DFT results

RPBE//rev-vdW-DF2 predicts that splitting of AlH(CH3)F* into AlHF* + CH3* on the mixed aluminum/iridium-terminated IrAl(110) surface has an apparent activation barrier, referenced to the gas-phase reactant of -1.43 eV.